Simulation summary

## NiAl (Pm-3m), vacancy-mediated migration of Ag, on Ni's site, paired with a vacancy of Ni
RPBE on r²SCAN geometries results
remark: not checked against measurements
solute–vacancy binding energy (positive = attractive): 0.07 eV